When a single tantalum solute atom on a substitutional site 3.7 Å below the (100) surface of rhodium is calculated with rev-vdW-DF2, the vertical offset of Ta above the highest atoms of the clean substrate is -3.73 Å, the off-centre displacement of the tantalum atom is 0.01 Å, the nearest Ta–Rh separation is 2.70 Å, the Bader effective charge of Ta is 1.42 e and the max. host atom displacement is 0.08 Å.
We ran rev-vdW-DF2 on a single tantalum solute atom on a substitutional site 2.1 Å below the (111) surface of copper and found that its vertical offset of Ta above the highest atoms of the clean substrate is -1.93 Å, its off-centre displacement of the tantalum atom is 0.12 Å, its nearest Ta–Cu separation is 2.58 Å, its Bader effective charge of Ta is 1.05 e and its max. host atom displacement is 0.17 Å.
We ran rev-vdW-DF2 on the Si-terminated C54 TiSi₂(111) slab with Ta substituted at one Si site 3.1 Å below the surface (axes a < b < c) (remark: the clean surface is partly reconstructed) and found that its vertical offset of Ta above the highest atoms of the clean substrate is -2.99 Å, its off-centre displacement of the tantalum atom is 0.19 Å, its nearest Ta–Si separation is 2.66 Å, its nearest Ta–Ti separation is 2.68 Å, its Bader effective charge of Ta is 0.38 e and its max. host atom displacement is 0.27 Å.
We ran rev-vdW-DF2 on substitutional Ta on one Si site 4.4 Å below the Si-terminated (112) surface of tetragonal MoSi₂ and found that its vertical offset of Ta above the highest atoms of the clean substrate is -3.86 Å, its off-centre displacement of the tantalum atom is 0.49 Å, its nearest Ta–Mo separation is 2.53 Å, its nearest Ta–Si separation is 2.66 Å, its Bader effective charge of Ta is 0.85 e and its max. host atom displacement is 0.48 Å.
We ran rev-vdW-DF2 on Ta substituting for one Al atom in the outermost atomic layer of Al-terminated Al₃Ti(110) and found that its vertical offset of Ta above the highest atoms of the clean substrate is 0.00 Å, its off-centre displacement of the tantalum atom is 0.00 Å, its nearest Ta–Al separation is 2.66 Å, its nearest Ta–Ti separation is 2.76 Å, its Bader effective charge of Ta is -0.87 e and its max. host atom displacement is 0.10 Å.
We ran rev-vdW-DF2 on substitutional Ta at the W site 5.1 Å below the Si-terminated (112) surface of tetragonal WSi₂ and found that its vertical offset of Ta above the highest atoms of the clean substrate is -5.10 Å, its off-centre displacement of the tantalum atom is 0.01 Å, its nearest Ta–Si separation is 2.61 Å, its Bader effective charge of Ta is 0.77 e and its max. host atom displacement is 0.17 Å.
When a single tantalum solute atom on a substitutional site 2.2 Å below the (110) surface of niobium is calculated with rev-vdW-DF2, the vertical offset of Ta above the highest atoms of the clean substrate is -2.24 Å, the off-centre displacement of the tantalum atom is 0.01 Å, the nearest Ta–Nb separation is 2.80 Å, the Bader effective charge of Ta is 0.01 e and the max. host atom displacement is 0.04 Å.
We ran rev-vdW-DF2 on one Ta atom filling a single Ir vacancy 2.3 Å beneath the Al/Ir-terminated (110) facet of IrAl and found that its vertical offset of Ta above the highest atoms of the clean substrate is -1.86 Å, its off-centre displacement of the tantalum atom is 0.48 Å, its nearest Ta–Ir separation is 2.52 Å, its nearest Ta–Al separation is 2.79 Å, its Bader effective charge of Ta is 0.99 e and its max. host atom displacement is 0.48 Å.
When one Ta atom replacing one Al atom 2.8 Å under the Al-terminated (100) face of RuAl is calculated with rev-vdW-DF2, the vertical offset of Ta above the highest atoms of the clean substrate is -2.85 Å, the off-centre displacement of the tantalum atom is 0.03 Å, the nearest Ta–Ru separation is 2.60 Å, the nearest Ta–Al separation is 2.92 Å, the Bader effective charge of Ta is 1.25 e and the max. host atom displacement is 0.08 Å.
When substitutional Ta at the Mo site 1.5 Å below the Si-terminated Mo₃Si(110) surface is calculated with rev-vdW-DF2, the vertical offset of Ta above the highest atoms of the clean substrate is -1.48 Å, the off-centre displacement of the tantalum atom is 0.05 Å, the nearest Ta–Mo separation is 2.47 Å, the nearest Ta–Si separation is 2.67 Å, the Bader effective charge of Ta is 0.69 e and the max. host atom displacement is 0.03 Å.
We ran rev-vdW-DF2 on one tantalum atom incorporated at the ruthenium lattice site 4.2 Å below the ruthenium/silicon-terminated (110) surface of RuSi with the CsCl-type structure and found that its vertical offset of Ta above the highest atoms of the clean substrate is -4.09 Å, its off-centre displacement of the tantalum atom is 0.16 Å, its nearest Ta–Si separation is 2.61 Å, its nearest Ta–Ru separation is 2.87 Å, its Bader effective charge of Ta is 0.86 e and its max. host atom displacement is 0.16 Å.
When Ta in place of one Si atom 4.1 Å below the Si-terminated NbSi2(10-12) surface is calculated with rev-vdW-DF2, the vertical offset of Ta above the highest atoms of the clean substrate is -3.99 Å, the off-centre displacement of the tantalum atom is 0.20 Å, the nearest Ta–Si separation is 2.67 Å, the nearest Ta–Nb separation is 2.71 Å, the Bader effective charge of Ta is 0.58 e and the max. host atom displacement is 0.25 Å.